Sr2HgAs2 [Pmmn] by r²SCAN+rVV10 with independent particles and HSE06's gap => linear absorption coefficient at a wavelength of 1310 nm 1.86 per μm